Computed values

HfO2 (No. 60), +1.5% uniaxial strain parallel to [001] by G0W0+BSE → n(589 nm) with excitonic effects 2.143 [lab value: unstrained HfO2 (phase not stated): refractive index = 1.95 (infrared)]